DFT-PBEsol run on CsAu [Pm-3m], at 4 GPa finished: optical birefringence (extraordinary minus ordinary) = 0.000
HLE16 run on cubic BeTiIrGa [F-43m, cubic] finished: optical birefringence (extraordinary minus ordinary) = 0.000
DFT-PBEsol run on zinc-blende SnC [F-43m] finished: optical birefringence (extraordinary minus ordinary) = 0.000
EV93 run on LiNbRhTl [F-43m] finished: optical birefringence (extraordinary minus ordinary) = 0.000
HLE16 run on cubic MgTiIrGa [F-43m, cubic] finished: optical birefringence (extraordinary minus ordinary) = 0.000